DFT results

| Crystal | Symmetry | System | Functional | WGP ER (λ = 365 nm) [dB] | 365 nm transmittance as a wire-grid polarizer [%] |
|---|---|---|---|---|---|
| monoclinic Sc3IrC4 | C2/m | - | Meep, on r²SCAN | 28.3 | 65 |
| orthorhombic BiSc3Te2 | Immm | - | Meep, on r²SCAN+rVV10 | 22.3 | 67 |
| orthorhombic Nd3Pd6Sb5 | Pmmn | - | Meep, on r²SCAN | 24.8 | 65 |
| tetragonal LaCuAl3 | I4mm | - | Meep, on r²SCAN | 29.5 | 69 |
| AgZn3V4O12 | R-3 | - | Meep, on r²SCAN+U with the gap of HSE06 | 15.6 | 74 |
| trigonal FeCo4Al | P3m1 | - | Meep, on r²SCAN | 29.3 | 68 |
| tetragonal MgZr3N4 | I4/mmm | - | Meep, on r²SCAN | 6.3 | 78 |
| orthorhombic HfZr2Cu | Cmcm | - | Meep, on r²SCAN | 25.5 | 67 |
| tetragonal ThCo2Ge2 | I4/mmm | gap: HSE06, wavelength: 365, period: 100, width: 30, height: 225 | Meep, on r²SCAN | 47.9 | 55 |
| rhombohedral Ba4BiO6 | R-3c | - | Meep, on r²SCAN | 1.7 | 92 |
| monoclinic CuMgInTe3 | Cm | - | Meep, on r²SCAN+rVV10 with the gap of HSE06 | 12.0 | 77 |
| orthorhombic Sc3Cu4Ge4 | Immm | - | Meep, on r²SCAN | 31.6 | 66 |
| tetragonal TaVO4 | I4_1md | - | Meep, on r²SCAN with the gap of HSE06 | 10.6 | 70 |
| orthorhombic ZrTe5 | Cmcm | - | Meep, on r²SCAN+rVV10 | 24.6 | 66 |
| Mn8Ge | Fmmm | - | Meep, on r²SCAN+rVV10 | 31.0 | 65 |
| hexagonal KNd3Te4 | P6_3/mmc | - | Meep, on r²SCAN+rVV10 | 12.9 | 74 |
| V5Mo | P-3m1 | - | Meep, on r²SCAN | 44.5 | 62 |
| tetragonal Sc2VIr5B2 | P4/mbm | - | Meep, on r²SCAN | 43.2 | 62 |
| tetragonal MgRhBi | P4_2/mnm | - | Meep, on r²SCAN+rVV10 | 27.2 | 65 |
| tetragonal WGe2 | I4/mmm | - | Meep, on r²SCAN | 43.7 | 63 |
| orthorhombic Hf2CuGe4 | Cmcm | - | Meep, on r²SCAN | 36.4 | 65 |
| Li2Ba3Pb5 | P4/mbm | - | Meep, on r²SCAN | 20.4 | 64 |
| half-Heusler NiZnSb | - | - | Meep, on r²SCAN | 23.2 | 66 |
| orthorhombic YMgCo2Ni2 | Imm2 | - | Meep, on r²SCAN | 23.6 | 65 |